Computed values

When monoclinic AlGa2P4Tl (Cm) (under 1.5 GPa) is calculated with HSE06@PBE, the calculated smallest valence-to-conduction band gap at the same k-point is 1.901 eV.
We ran HSE06@PBE on Al2PSb (R3m) (-1% biaxial strain in the (0001) plane) and found that its calculated smallest valence-to-conduction band gap at the same k-point is 1.090 eV.
When rhombohedral BeK4P2 (R-3m) is calculated with HSE06@PBE, the calculated smallest valence-to-conduction band gap at the same k-point is 1.947 eV.
When trigonal LiSAF (P312) is calculated with GW (G₀W₀@PBEsol), the calculated smallest valence-to-conduction band gap at the same k-point is 11.64 eV. Experimentally, LiSrAlF6 (P-31c) has an optical gap of 10.4 eV (optical absorption edge).